{"formula": "gas-phase ligand-exchange reaction HfF4 + SiH(CH3)3 → HfHF3 + SiF(CH3)3", "xc": "ωB97X-D3(BJ)", "reaction entropy at 298 K and 1 bar [J/(mol K)]": 11.5, "zero-point contribution to the reaction enthalpy [kJ/mol]": -3.6}
{"formula": "the reaction Ir(CH2CHCH2)(CO)3* → Ir(CH2CCH2)(CO)3* + H* on Ir(111) precovered with 7.4 O per nm²", "case": "1.61 nm² cell", "xc": "harmonic transition-state theory on optB88-vdW//rev-vdW-DF2", "remark": "the same calculation in rev-vdW-DF2 missed its lab check on clean surfaces' barriers; a ligand is bound by another atom than usual; an adsorbed state may be short-lived; the barrier may be far too high, as the path may not begin at the reactant's lowest pose; may be too fast, as any rise to the separated fragments isn't counted", "log10 of the forward rate constant in s⁻¹ (200 °C)": 5.0, "log10 of the forward rate constant in s⁻¹ (300 °C)": 6.5, "log10 of the forward rate constant in s⁻¹ (400 °C)": 7.5}
{"formula": "dissociation of adsorbed CH3CH(CH3)OH into adsorbed CH3CH(CH3)O and H on Ru(0001) with 1.9 preadsorbed Cp ligands per nm²", "case": "periodic surface cell of 1.59 square nanometres", "xc": "rev-vdW-DF2", "remark": "this method missed its lab check on clean surfaces' barriers", "activation barrier from the adsorbed reactant [eV]": 0.55}
{"formula": "gas-phase reaction Zr(NH2)F3 + NH3 → Zr(NH2)2F2 + HF", "xc": "ωB97X-D3(BJ)", "reaction entropy at 298 K and 1 bar [J/(mol K)]": -7.6, "zero-point contribution to the reaction enthalpy [kJ/mol]": -6.1}
{"formula": "sinoite (N2OSi2)", "case": "Si-site Ti, μ_tot(q = -2) = 2 μB, μ_tot(q = -3) = 1 μB, q = -2 in a metastable atomic configuration", "xc": "DFT-HSE06", "remark": "one charge is never the lowest (negative U)", "transition level above valence band (-2/-3) [eV]": 3.89, "transition level below conduction band (-2/-3) [eV]": 2.70}
{"formula": "zinc-blende AsGa", "case": "Ga on the As site paired with As on the Ga site, charge +1, spin 1/2, about Cs symmetry, nucleus: Ga with 1 Ga at 2.39 Å and 3 As at 2.45 to 2.47 Å, 2.39 Å from the atom with the most spin", "xc": "r2SCAN on HSE06 geometries", "remark": "probably depends on the cell's size; sensitive to the k-mesh; rough, as it's sensitive to the k-mesh; the isotropic part lacks core polarization; in a test radical the isotropic part was over 25% off the all-electron value", "isotropic ⁶⁹Ga hyperfine coupling a [MHz]": -38.0, "axial ⁶⁹Ga hyperfine coupling b (A∥ = a + 2b) [MHz]": -0.78}
{"formula": "bare MgO(100)", "case": "N atom (bonded to 2 C and Zr, and to Mg of the surface; one of 3 alike) of intact adsorbed ZrCp(NMe2)3, coverage 0.71 per nm²", "xc": "HSE06 ΔSCF on r2SCAN+rVV10 geometries", "remark": "not checked against measurements; a bond of the surface opens", "core-level N 1s binding-energy shift (relative to N bonded to 2 C and Zr in gaseous ZrCp(NMe2)3, a mean over 3 such atoms) [eV]": -0.47}
{"formula": "amorphous SiO2 with 4.1 OH per nm²", "case": "C atom (in a molecule with no bond to the surface; bonded to O and 2 C; one of 2 alike) of intact adsorbed hexafluoroacetylacetone (enol), coverage 0.69 per nm²", "xc": "PBEsol ΔSCF on r2SCAN+rVV10 geometries", "remark": "not checked against measurements; one small patch, and a learned potential made the glass; the surface is metastable, as it has a lower form", "core-level C 1s binding-energy shift (relative to C bonded to O and 2 C in gaseous Hhfac, a mean over 2 such atoms) [eV]": -0.68}
{"formula": "NbSi2", "sg": "P6222", "case": "interstitial Zn", "xc": "optB86b-vdW on r2SCAN geometries", "remark": "not checked against measurements", "solution energy (against bulk Zn) [eV]": 3.26}
{"formula": "Pb-doped CaTiO3 perovskite (1 Pb replacing Ca per 8 f.u.)", "case": "at zero stress, Pm phase, pseudocubic a ≤ b ≤ c, monodomain, 0 K, strain held fixed", "xc": "DFT-PBEsol", "remark": "the same calculation in r2SCAN+rVV10 missed its lab check; the perovskite cell's tilts and polarity may come from its cation order; the cell is polar, so this may be a frozen ferroelectric's response; r2SCAN+rVV10 overestimates undoped CaTiO3's permittivity", "permittivity between fields of ±1 MV/cm (along a)": 205, "polarization induced by 1 MV/cm (along a) [μC/cm²]": 18.10, "energy density stored at 1 MV/cm (along a) [J/cm³]": 6.66}
{"formula": "a-In-Ga-O (cation ratio In:Ga = 2:1)", "case": "In atom (bonded to 6 O; 2.76 Å from the defect) at interstitial H (charge -1; as a hydroxyl; nearest metals In at 2.1 Å, In at 2.4 Å, In at 2.4 Å, In at 2.7 Å and In at 2.8 Å)", "xc": "DFT-r2SCAN", "remark": "such values missed their lab check, which had only other elements; a learned potential made the glass; the structure isn't a minimum in HSE06; it may ionize in a larger cell; metals trap two of the electrons, and in HSE06 such forms are almost never as stable as charge +1", "quadrupole coupling C_Q of ¹¹⁵In [MHz]": 132, "field-gradient asymmetry η": 0.58}
{"formula": "wurtzite GaN", "sg": "P63mc", "case": "Cd on Ga's site next to Si on Ga's site, in its lowest form at each charge", "xc": "DFT-r2SCAN", "remark": "not checked against measurements", "lowest principal value of the elastic dipole (positive if it expands the crystal) (charge 0) [eV]": 2.6, "middle principal value of the elastic dipole (positive if it expands the crystal) (charge 0) [eV]": 3.0, "highest principal value of the elastic dipole (positive if it expands the crystal) (charge 0) [eV]": 5.1}
{"formula": "aqueous Si–N bond cleavage in Si(NHSiH3)(NH2)2-NHSiH3 (Si3N4 cluster model) by H2O with the assistance of NH3", "case": "3 additional explicit water molecules, 1 M etchant, associative mechanism", "xc": "ωB97M-V/C-PCM//B3LYP-D4", "remark": "this method missed its lab check; ωB97M-V's Si-N barriers are far below those from measured etch rates", "Gibbs energy barrier at 25 °C (largest rise from the reactants or any minimum reached first) [kJ/mol]": 80.6, "log10 of the Eyring rate per bond in s⁻¹ (25 °C, 1 mol/L of etchant)": -1.3}
{"formula": "isolated TiO2(101) slab of 6 cation layers cleaved from bulk anatase (I41/amd)", "case": "Nd-doped on Ti sites in a 2×1 cell, 2 Nd and 1 O vacancy per 39 Å² cell, bare, dopants in the outermost cation layer", "xc": "r2SCAN+rVV10", "remark": "not checked against measurements", "solution energy (taking up hexagonal Nd2O3 and giving off rutile TiO2) [eV per Nd]": 0.464, "change on doping in the vacuum-level step (face near the dopants minus far face) [eV]": -1.75}
{"formula": "transition structure of aqueous Ge-O bond scission by water in the Ge(OH)3-OGe(OH)3 cluster representing GeO2", "case": "no further explicit waters, etchant at 1 mol/L, direct path with no adduct; at this point: Ge-O forms, Ge-O breaks and H transfer", "xc": "ωB97M-V/SMD//B3LYP-D4", "Ge-O Wiberg bond order (bond to the leaving group)": 0.25, "intrinsic atomic orbital charge on the central Ge [e]": 1.76, "intrinsic atomic orbital charge on the leaving O [e]": -0.96, "Ge-O Wiberg bond order (forming bond)": 0.51}
{"formula": "non-crystalline In–Ga–Zn oxide with [In]:[Ga]:[Zn] = 1:3:6", "case": "O atom (of those within 4 Å) whose 1s level changes most at an O vacancy (charge +2)", "xc": "HSE06 ΔSCF on r2SCAN geometries", "remark": "not checked against measurements; a learned potential made the glass; some sites aren't minima in HSE06; most sites include a lasting rearrangement of the glass", "scatter (1σ) of the core-level O 1s binding-energy shift (over 37 sites) [eV]": 0.56}
{"formula": "Si-N cleavage reaction in the SiN_x wet etch by aqueous H3PO4 (model cluster SiF3-NHSiH3)", "case": "6 additional explicit water molecules, 1 M etchant, associative mechanism", "xc": "B3LYP-D4/C-PCM", "remark": "this method missed its lab check; ωB97M-V's Si-N barriers are far below those from measured etch rates", "Gibbs energy rise at 25 °C (between the two points that set ωB97M-V's barrier) [kJ/mol]": 39.4}
{"formula": "bare Al(111)", "case": "ordered monolayer of the phosphonic acid C8H19O3P (R-PO(OH)2 → RPO3* + H2, R = octyl)", "xc": "optB88-vdW on rev-vdW-DF2 geometries", "remark": "not checked against measurements; a thicker slab binds a little more weakly; a small difference, which magnifies errors; at one density or more, the molecules pull a cation off the surface, and may etch it", "reaction energy per added molecule (on going from 4.15 to 4.84 per nm², negative if favourable) [eV]": -10.8}
{"formula": "non-crystalline In–Ga–Zn oxide with [In]:[Ga]:[Zn] = 1:2:1", "case": "H atom (neighbours Zn at 1.71 Å (which has 3 O), In at 1.97 Å (5 O); nearest O at 2.79 and 2.79 Å) at an O vacancy holding one H (charge +1; as H on metal; the missing O was bonded to 2 In, 1 Ga and 1 Zn; nearest metals Zn at 2.0 Å, In at 2.2 Å, In at 2.3 Å, Ga at 2.5 Å and In at 3.3 Å)", "xc": "LAK on r2SCAN geometries", "remark": "such values missed their lab check, which had only other elements; a learned potential made the glass", "quadrupole coupling C_Q of ²H [MHz]": 0.042, "field-gradient asymmetry η": 0.80}
{"formula": "isolated Al adatom at the A-type step (square microfacet) of Os(0001)", "xc": "transition-state theory on RPBE with r2SCAN+rVV10's prefactor", "remark": "the same calculation in r2SCAN+rVV10 missed its lab check on barriers", "rate per path of descending the step by a hop (25 °C) [s⁻¹]": 6.3e+10, "rate per path of descending the step by a hop (100 °C) [s⁻¹]": 1.5e+11}
{"formula": "SiO2 on the polar planes of SiC (4H polytype, model 2)", "case": "C dangling bond (backed by three Si, a C adatom over a second-layer C) with added H (charge +2; 0.5 Å into the amorphous SiO2 from the interface at the Si face (0001) of 4H-SiC; nearest its centre are C at 0.5 Å, H at 0.5 Å and C at 2.0 Å) in a stack", "xc": "PBEsol on HSE06 geometries", "remark": "atoms' shifts narrowly missed their lab check; one small model of the interface; the defect has rebonded away from its first site", "initial-state O 1s binding-energy shift caused by the defect (one atom 3.4 Å from the defect's centre) [eV]": 0.55, "initial-state O 1s binding-energy shift caused by the defect (one atom 3.5 Å from the defect's centre, the lower in value of 2 sorts there) [eV]": 0.44, "initial-state O 1s binding-energy shift caused by the defect (one atom 3.5 Å from the defect's centre, the higher in value of 2 sorts there) [eV]": 0.69, "initial-state C 1s binding-energy shift caused by the defect (one atom 3.5 Å from the defect's centre) [eV]": 1.06, "initial-state C 1s binding-energy shift caused by the defect (mean over 2 atoms 3.6 Å from the defect's centre, the lower in value of 2 sorts there) [eV]": 0.78, "initial-state C 1s binding-energy shift caused by the defect (one atom 3.6 Å from the defect's centre, the higher in value of 2 sorts there) [eV]": 1.05}
{"formula": "solid Dy(thd)3(bipy)", "case": "crystalline molecular solid, P-1 symmetry, primitive-cell Z = 2", "xc": "rev-vdW-DF2", "remark": "this method missed its lab check on differences between like compounds; this functional's sublimation energies depend on the pseudopotentials", "static sublimation energy (no vibrations) [kJ/mol]": 206.7, "sublimation enthalpy at 298 K [kJ/mol]": 202.4, "energy to separate the crystal into unrelaxed molecules [kJ/mol]": 225.0, "energy change of a free molecule on relaxing from its shape in the crystal [kJ/mol]": -18.3}
{"formula": "gaseous NbCl5(OMe2)", "case": "name: pentachloro(dimethyl ether)niobium", "xc": "binary-encounter-Bethe (BEB) theory on Hartree-Fock orbitals with an ωB97M-V threshold", "remark": "not checked against measurements", "total electron-impact ionization cross section at 100 eV [Å²]": 24.7, "total electron-impact ionization cross section at 200 eV [Å²]": 19.6, "total electron-impact ionization cross section at 500 eV [Å²]": 11.5, "total electron-impact ionization cross section at 1000 eV [Å²]": 6.96}
{"formula": "H penetration into NiSi(010) (Ni/Si termination)", "case": "axis convention b < a < c, the least-bound H of an adlayer with θ(H) = 10.4 nm⁻² (6 per cell), other H atoms remaining on the surface, hop from the preferred adsorption site to the preferred site 0–2.15 Å deep", "xc": "rev-vdW-DF2", "remark": "not checked against measurements", "overall barrier (without zero-point energy) [eV]": 1.10, "zero-point correction to the barrier [eV]": 0.03, "rate prefactor (300 °C) [s⁻¹]": 7.3e+12}